DFT results

formula & symmetry & case & theory & remark & result \\
\hline
wurtzite BeO & - & arsenic at an interstitial site, q = +3, defect density 1×10²⁰ cm⁻³, without phonon-carrier scattering, orientational average & HSE06 (partly with r2SCAN force constants) + T-matrix and Boltzmann transport & the same calculation in r2SCAN missed its lab check on dopants that give free carriers; the defect's scattering is probably a little low & lattice thermal conductivity at 300 K (with only the defect's force-constant change, as if it had no mass) 126 W/(m K) \\
GaInO$_4$Zn & No. 160 & substitutional boron on the indium site, charge state +3, 1 unpaired e⁻, B relaxed off-site, ordered model, free-carrier scattering excluded, averaged over directions & PBEsol (partly with r2SCAN force constants) + T-matrix and Boltzmann transport & the same calculation in r2SCAN missed its lab check on dopants that give free carriers; the defect's scattering is probably a little low; leaves out scattering by the defect's spin or reorientation; the real, disordered material conducts heat much less well & lattice thermal conductivity at 300 K (1e17 defects/cm³) 22.7 W/(m K); lattice thermal conductivity at 300 K (1e18 defects/cm³) 22.5 W/(m K); lattice thermal conductivity at 300 K (1e19 defects/cm³) 20.8 W/(m K); lattice thermal conductivity at 300 K (1e20 defects/cm³) 14.0 W/(m K); lattice thermal conductivity at 300 K (1e21 defects/cm³) 6.08 W/(m K) \\
w-AlN & - & iron at an interstitial site, orientation-averaged, net charge +3 e, 1 unpaired e⁻, free-carrier scattering not included & HSE06 (partly with r2SCAN force constants) + T-matrix and Boltzmann transport & the same calculation in r2SCAN missed its lab check on dopants that give free carriers; the defect's scattering is probably a little low; leaves out scattering by the defect's spin or reorientation & lattice thermal conductivity at 300 K (1e17 defects/cm³) 339 W/(m K); lattice thermal conductivity at 300 K (1e18 defects/cm³) 333 W/(m K); lattice thermal conductivity at 300 K (1e19 defects/cm³) 287 W/(m K); lattice thermal conductivity at 300 K (1e20 defects/cm³) 152 W/(m K); lattice thermal conductivity at 300 K (1e21 defects/cm³) 51.2 W/(m K) \\
monoclinic HfO2 & P21/c & As on O's site, threefold O site, charge +1, As relaxed off the site, like an interstitial beside a vacancy, no free-carrier scattering, 1e20 defects/cm³, averaged over directions & r2SCAN + T-matrix and Boltzmann transport & this method missed its lab check on dopants that give free carriers; the defect's scattering is probably a little low; the host's anharmonic force constants fit less well than usual & lattice thermal conductivity at 300 K (with only the defect's force-constant change) 9.60 W/(m K) \\